Formula & Symmetry & Method & Result \\
\hline
ordered Sn$_{0.6}$Si$_{0.4}$ & #141 & MACE-MPA-0 (machine-learned potential) & bulk modulus 55 GPa \\
Ti2PdAg & P4/mmm & PBEsol & formation energy -0.26 eV per atom \\